α-MgH2 in P42/mnm, +0.5% uniaxial strain along [110]
functional: AM05
total energy per atom referenced to zero strain: 0.079 meV atom⁻¹
uniaxial stress (+ tensile, − compressive): 0.503 GPa

trigonal AlBNP in P3m1, (0001) in-plane biaxial strain of +2.4%, no out-of-plane cell relaxation
functional: PBE
total energy per atom referenced to zero strain: 16.98 meV atom⁻¹
avg. in-plane stress (+ = tension): 9.364 GPa

wurtzite gallium nitride, (0001) biaxial strain, ε = +0.75%
functional: Stillinger-Weber (force field)
total energy per atom referenced to zero strain: 1.645 meV atom⁻¹
avg. in-plane stress (+ = tension): 3.042 GPa

rhombohedral magnesium cyanamide (MgCN2) in R-3m, (0001) in-plane biaxial strain of +2.4%, no out-of-plane cell relaxation
functional: MACE-MPA-0 (machine-learned potential)
total energy per atom referenced to zero strain: 9.470 meV atom⁻¹
avg. in-plane stress (+ = tension): 5.181 GPa

antifluorite sodium oxide, [001] axis strained by -3%, remaining dimensions unchanged
functional: PET-OMAD-S (machine-learned potential)
total energy per atom referenced to zero strain: 4.195 meV atom⁻¹
uniaxial stress (+ tensile, − compressive): -3.242 GPa

delafossite AgInO2 in R-3m, -0.5% biaxial strain in the (0001) plane
functional: SCAN
total energy per atom referenced to zero strain: 0.898 meV atom⁻¹
avg. in-plane stress (+ = tension): -1.177 GPa

vacancy-ordered double perovskite cesium hexachlorostannate, (001) biaxial strain, ε = -1%
functional: r2SCAN
total energy per atom referenced to zero strain: 0.614 meV atom⁻¹
avg. in-plane stress (+ = tension): -0.210 GPa

2H-tin disulfide, (0001) biaxial strain, ε = -3%
functional: PET-MAD-S 1.6+D3(BJ) (machine-learned potential)
total energy per atom referenced to zero strain: 22.74 meV atom⁻¹
avg. in-plane stress (+ = tension): -5.456 GPa

zincblende aluminum phosphide in F-43m, (001) biaxial strain, ε = -4.5%
functional: PET-MAD-S 1.6 (machine-learned potential)
total energy per atom referenced to zero strain: 36.51 meV atom⁻¹
avg. in-plane stress (+ = tension): -6.763 GPa

CuAu-ordered InGaP2 in P-4m2, (001) in-plane biaxial strain of +2%, no out-of-plane cell relaxation
functional: MACE-MPA-0 (machine-learned potential)
total energy per atom referenced to zero strain: 9.162 meV atom⁻¹
avg. in-plane stress (+ = tension): 2.923 GPa

tetragonal MgZn2O3 in I-4m2, (100) biaxial strain, ε = +2%
functional: PBEsol
total energy per atom referenced to zero strain: 6.255 meV atom⁻¹
avg. in-plane stress (+ = tension): 4.399 GPa

MoSi2-type TaNi2, uniaxial strain ∥ [110]: +2%
functional: EAM (force field)
remark: doubtful: it relaxed to a cell whose proportions differ from the given one's by over 8%
total energy per atom referenced to zero strain: 2.508 meV atom⁻¹
uniaxial stress (+ tensile, − compressive): 3.280 GPa

antifluorite rubidium sulfide in Fm-3m, uniaxial strain ∥ [001]: +2.25%
functional: PBE+D4
total energy per atom referenced to zero strain: 1.498 meV atom⁻¹
uniaxial stress (+ tensile, − compressive): 0.566 GPa

tetragonal B2NAs in P-4m2, uniaxial strain ∥ [110]: -3%
functional: r2SCAN
total energy per atom referenced to zero strain: 9.881 meV atom⁻¹
uniaxial stress (+ tensile, − compressive): -10.77 GPa

tetragonal ruthenium dioxide (RuO2) in P4_2/mnm, (001) biaxial strain, ε = +3%
functional: MACE-MPA-0 (machine-learned potential)
total energy per atom referenced to zero strain: 13.22 meV atom⁻¹
avg. in-plane stress (+ = tension): 6.383 GPa

hexagonal SiSn in P6_3mc, (0001) in-plane biaxial strain of +2.25%, no out-of-plane cell relaxation
functional: r2SCAN
total energy per atom referenced to zero strain: 13.31 meV atom⁻¹
avg. in-plane stress (+ = tension): 3.321 GPa